Calculated properties

crystal, space group, functional, theoretical band-gap energy [eV]
Fe3Pt4Ni2 intermetallic, #12, AM05, 0.00